{"formula": "YCoC₂ (yttrium cobalt carbide)", "sg": "Cc", "xc": "DFT (r2SCAN)", "Drude plasma energy ħΩ_p [eV]": 0.93, "square root of the mean-square Fermi velocity [×10⁵ m/s]": 1.48, "product of resistivity and mean free path [×10⁻¹⁶ Ω m²]": 91.4, "lowest plasma frequency ω_p [eV]": 0.58, "Drude plasma energy (maximum over directions) [eV]": 1.07, "ρλ product along the best axis [×10⁻¹⁶ Ω m²]": 69.1}
{"formula": "C14H15N3O4S", "sg": "P-1", "xc": "r2SCAN+rVV10", "electric field gradient (EFG) V_zz at sulfur nuclei [×10²¹ V/m²]": 20.7, "asymmetry parameter of the electric field gradient at S": 0.69, "absolute value of the nuclear quadrupole coupling constant of sulfur [MHz]": 34.8, "highest ν_NQR(S) [MHz]": 18.8}
{"formula": "Tl₂BaSnSe₄ (thallium barium tin selenide)", "sg": "I4̄2m", "xc": "r2SCAN+rVV10", "VBM-referenced center of mass of the occupied Sn 5s partial DOS [eV]": -8.38, "tin 5p occupation number per atom": 2.1, "selenium 4p occupation number per atom": 4.7, "VBM-referenced center of mass of the occupied Se 4p partial DOS [eV]": -2.52}
{"formula": "Mo₂Ni₃Si Laves phase", "xc": "DFT (r2SCAN)", "molybdenum 4d occupation number per atom": 5.3, "occupied Mo 4d band centre relative to E_F [eV]": -2.46, "nickel 3d occupation number per atom": 8.7, "occupied Ni 3d band centre relative to E_F [eV]": -2.53, "silicon 3p occupation number per atom": 3.1, "occupied Si 3p band centre relative to E_F [eV]": -4.60}
{"formula": "intermetallic BaCaRh₂In₄", "sg": "Amm2", "xc": "DFT (r2SCAN)", "imaginary part of the dielectric constant due to interband transitions at 3 eV": 12, "imaginary part of the dielectric constant due to interband transitions at 5 eV": 5.8}
{"formula": "MnIn₂O₄ (manganese indium oxide)", "sg": "Fd3̄m", "xc": "r2SCAN+U", "bulk modulus K [GPa]": 149}
{"formula": "Cs2TiO3", "sg": "Cmcm", "xc": "DFT (r2SCAN)", "m_e* [m₀]": 1.50}
{"formula": "Ti₅Sn₃N (titanium tin nitride)", "sg": "P6₃/mcm", "xc": "DFT (r2SCAN)", "L* (CIELAB colour)": 75, "CIELAB a*": -1, "CIELAB yellow-blue coordinate b*": -1, "CIELAB chroma": 1}
{"formula": "BaIrAs", "sg": "P213", "xc": "r2SCAN+rVV10", "bare Drude plasma energy [eV]": 2.40, "position of the lowest plasmon resonance [eV]": 12.19, "solar absorptivity of the opaque material [%]": 54, "VLT (10 nm film) [%]": 26, "average interband ε₂ between 800 and 2500 nm": 19}
{"formula": "intermetallic Ti₅Ir₆In", "sg": "Cmmm", "xc": "DFT (r2SCAN)", "bare Drude plasma energy [eV]": 3.92, "lowest of the three principal unscreened plasma energies [eV]": 2.79, "position of the lowest plasmon resonance [eV]": 13.11, "solar absorptivity of the opaque material [%]": 44, "VLT (10 nm film) [%]": 14, "hyperbolic window width [eV]": 0.00}
{"formula": "intermetallic La₅Ru₂", "sg": "C2/c", "xc": "DFT (r2SCAN)", "lanthanum 5d occupation number per atom": 2.2, "occupied La 5d band centre relative to E_F [eV]": -1.59, "lanthanum 4f occupation number per atom": 0.2, "occupied La 4f band centre relative to E_F [eV]": -1.59, "ruthenium 4d occupation number per atom": 7.4, "occupied Ru 4d band centre relative to E_F [eV]": -2.06}
{"formula": "CaAuSb (calcium gold antimonide)", "sg": "P6₃/mmc", "xc": "DFT (r2SCAN)", "N(E_F) [per eV per atom]": 0.035}